Calculated properties

Aluminum at the silicon position in MoCaSiO5 (C2/c, No. 15) (1/4 substitution) was studied in HSE06 hybrid DFT (remark: doubtful: the run may have ended in a false, metastable or unconverged electronic or spin state), where its theoretical width of the largest electronic gap close to EF equals 1.934 eV, its theoretical energy gap between occupied and unoccupied states equals 0.000 eV and its highest spin moment of any atom equals 1.093 μB.
Na2ZrSe3 (C2/m) was studied in HSE06 hybrid DFT, where its theoretical width of the largest electronic gap close to EF equals 2.218 eV and its theoretical energy gap between occupied and unoccupied states equals 2.218 eV.
Within HSE06 hybrid DFT, Al3Sc4YN8 (R3m, No. 160) is found to have a theoretical width of the largest electronic gap close to EF of 1.150 eV and a theoretical energy gap between occupied and unoccupied states of 1.150 eV.
Within r2SCAN meta-GGA, bismuth at the silicon position in MgSiO3 post-perovskite (Cmcm, No. 63) (8.33% Bi substitution) is found to have a theoretical width of the largest electronic gap close to EF of 2.857 eV and a theoretical energy gap between occupied and unoccupied states of 0.366 eV. Experimentally, undoped MgSiO3 (enstatite, Pbca) has a band gap of 8.8 eV (300 K, normal-incidence specular reflectance).
Within DD-PBE0, chlorine at the fluorine position in Sr2CN2F2 (P-3m1, No. 164) (1/8 substitution) is found to have a theoretical width of the largest electronic gap close to EF of 6.726 eV and a theoretical energy gap between occupied and unoccupied states of 6.726 eV.
Within DD-RSH-CAM, PtSn3S6Se2 (P3m1, No. 156) is found to have a theoretical width of the largest electronic gap close to EF of 1.139 eV and a theoretical energy gap between occupied and unoccupied states of 1.139 eV.
SnPdSe3 (C2/m, No. 12) was studied in r2SCAN+rVV10, where its theoretical width of the largest electronic gap close to EF equals 0.810 eV and its theoretical energy gap between occupied and unoccupied states equals 0.810 eV.
Within DD-r2SCANH, AlGa4InP6 (Pmm2, No. 25) is found to have a theoretical width of the largest electronic gap close to EF of 2.331 eV and a theoretical energy gap between occupied and unoccupied states of 2.331 eV.
A neutral O vacancy (site 2 of 6) in SrAl6HfO12 (C2) (40-atom cell) was studied in HSE06 hybrid DFT, where its theoretical width of the largest electronic gap close to EF equals 3.735 eV and its theoretical energy gap between occupied and unoccupied states equals 3.735 eV.
Within HSE06 hybrid DFT, mercury at the gallium position in WMnGa2O8 (Cmmm, No. 65) (1/8 substitution) (remark: doubtful) is found to have a theoretical width of the largest electronic gap close to EF of 1.357 eV, a theoretical energy gap between occupied and unoccupied states of 1.357 eV and a total magnetization of the cell of 11 μB.
Within HSE06 hybrid DFT, Ga4GeSiO10 (P-1) is found to have a theoretical width of the largest electronic gap close to EF of 4.854 eV and a theoretical energy gap between occupied and unoccupied states of 4.854 eV.
CsH2I (Pmmn) was studied in rSCAN, where its theoretical width of the largest electronic gap close to EF equals 4.809 eV and its theoretical energy gap between occupied and unoccupied states equals 4.809 eV.